Calculated properties

LiGa3 (Pm-3m), (111)-oriented surface, 7.0 Å film by DFT-PBEsol => work function 4.0 eV
YSc5In2N8 (R3m), neutral scandium-on-indium antisite defect (site 2 of 2), 48-atom cell by DFT-r2SCAN => mean outward shift of the defect site's first shell of neighbours -0.046 Å, largest shift of a host atom 0.050 Å
Ti5VN6 (C2/m), (100)-oriented surface, 12.6 Å film by DFT-r2SCAN => surface energy 1.3 J/m²
Si2CGe (Pmn21) by GFN1-xTB (tight binding) => shear modulus (Hill average) 57.74 GPa, Young's modulus (Hill average) 145.9 GPa
NaSb (P21/c), (001) surface, 16.4 Å film by DFT-PBEsol => surface energy 0.2 J/m²
InAlNSb (R3m) by PET-MAD-S 1.6 (machine-learned potential) => volume 22 Å³ per atom
2H-WTe2 by rev-vdW-DF2 (remark: doubtful) => hole mass (harmonic mean over directions) 0.479 m_e
HfZrGeSiO8 (I-4) by DFT-PBEsol => lattice constant a 4.792 Å, lattice constant c 10.45 Å
TiHfCN (R3m), (11-20)-oriented surface, 4.7 Å film by DFT-PBE (remark: doubtful: it includes the strain energy of another functional's geometry) => surface energy 3.3 J/m²
VWN2 (Pmm2) by DFT-r2SCAN => lattice constant a 2.760 Å, lattice constant b 2.817 Å, lattice constant c 4.854 Å
AlN, (11-20)-oriented surface, 11.0 Å film by LAK => ionization potential 6.1 eV [observed: AlN (P63mc): ionisation energy = 9.5 eV (air-exposed epitaxial film, unchanged after sputter and anneal, synchrotron ARUPS)]
TaTe2 (P63/mmc), 2D sheet, 5 layers by PBE+D3(BJ) => work function 5.0 eV
Ge5Sn (I-4m2) by DFT-r2SCAN (remark: doubtful) => density of states within about 0.4 eV of the Fermi level 0.032 states/eV per atom
Ni2Si (Fm-3m) by RPBE (remark: doubtful) => density of states within about 0.4 eV of the Fermi level 0.552 states/eV per atom
RhPtO4 (Cmmm), (010) surface, 6.5 Å film by DFT-PBE => surface energy 0.9 J/m²
SrCaSi (Pnma), (010)-oriented surface, 9.8 Å film by DFT-PBE => ionization potential 2.7 eV
CdCl2-type NiI2, 2D sheet, 1 layer by DFT (LDA) (remark: not the ground state) => net moment 0.7 μB per atom
GaInO3 (R-3), (0001)-oriented surface, 4.7 Å film by DFT-PBEsol => electron affinity 4.0 eV
SnC3Si20 (P3m1) by MACE-MPA-0 (machine-learned potential) => energy of formation 0.2 eV per atom
rock-salt CaS (Fm-3m), (001) surface, 8.5 Å film by DFT-HSE06 => computed band gap 3.6 eV [observed: bulk CaS (NaCl type, Fm-3m): band gap = 4.43 eV (single crystal, 2 K, indirect, X conduction band to Γ valence band)]
W3Mo2 (Fmmm), (010) surface, 4.5 Å film by DFT-PBE => work function 4.5 eV
ordered AlP0.5As0.5 (P3m1), zinc-on-aluminum substitution (site 3 of 6), 1 in 24 by DFT-r2SCAN => lattice constant a 3.926 Å, lattice constant c 19.48 Å, mean distance from the doped site to its 4 nearest neighbours 2.427 Å, change in volume per atom -0.142 %
ordered Mg0.6Zn0.4O (Immm), (001)-oriented surface, 22.5 Å film by PBEsol+D3(BJ) => electron affinity 2.9 eV
beta-SiC, (110)-oriented surface, 10.8 Å film, hydrogen-capped by DFT-PBEsol => distance between the film's outermost nuclei other than H 9.219 Å, shortest distance between two atoms other than H 1.868 Å
TaVO5 (P21/m), (010) surface, 7.4 Å film by DFT-PBEsol => mean distance to the nearest neighbour 1.769 Å, distance between the film's outermost nuclei 6.274 Å, shortest distance between two atoms 1.601 Å
FeB-type ZrSi, (001)-oriented surface, 10.6 Å film by DFT-r2SCAN => work function 3.9 eV
ordered Sn0.5Si0.5O2 (I-4), (100)-oriented surface, 7.9 Å film by HSEsol => computed band gap 4.8 eV
SnSi2Ge3 (Cm), neutral vacancy on the tin sublattice, 30-atom cell by DFT-PBEsol => mean outward shift of the defect site's first shell of neighbours -0.394 Å, largest shift of a host atom 0.622 Å
YSc2InGa2N6 (Cm) by PET-OMat-S (machine-learned potential) => shear modulus (Hill average) 75.70 GPa, Young's modulus (Hill average) 194.7 GPa, highest zone-centre vibration of the computed cell 635.5 cm⁻¹, Poisson's ratio (Hill average) 0.286, longitudinal speed of sound in a polycrystal 6.475 km/s, transverse speed of sound in a polycrystal 3.546 km/s
BaSn (Cmcm), (100)-oriented surface, 10.7 Å film by DFT-PBE => computed band gap 0.0 eV
ordered Hf0.5Zr0.5O2 (I41/a) by HSE06@PBE => computed band gap 6.3 eV
TeSe5 (P1) by DFT-PBEsol => density 5.755 g/cm³, mean distance to the nearest neighbour 2.488 Å, lattice constant a 4.076 Å, lattice constant b 6.628 Å, lattice constant c 6.651 Å, mean distance from Te to its 2 nearest neighbours 2.632 Å